HSE06 with spin-orbit coupling predicts that Ag2HgSnTeSe3 (P1) has an energy gap Eg from the HSE06 hybrid functional with spin–orbit interaction of 0.30 eV, a spin-orbit split-off energy ΔSO (HSE06) of 0.417 eV, a VB-edge spin splitting Δv from HSE06 of 29 meV, a linear spin-splitting coefficient at the valence band maximum (HSE06) of 1.56 eV Å, a Rashba-like share of the spin pattern at the top of the valence band (HSE06 hybrid functional) of 53 % and a single-axis spin fraction at the valence band edge in HSE06 of 100 %. HSE06 with spin-orbit coupling gives AgCuZnSiTe4 (I-4) an energy gap Eg from the HSE06 hybrid functional with spin–orbit interaction of 1.39 eV, a spin-orbit split-off energy ΔSO (HSE06) of 0.755 eV, a VB-edge spin splitting Δv from HSE06 of 10 meV, a linear spin-splitting coefficient at the valence band maximum (HSE06) of 0.37 eV Å, a Rashba-like share of the spin pattern at the top of the valence band (HSE06 hybrid functional) of 0.00 % and a single-axis spin fraction at the valence band edge in HSE06 of 50 %.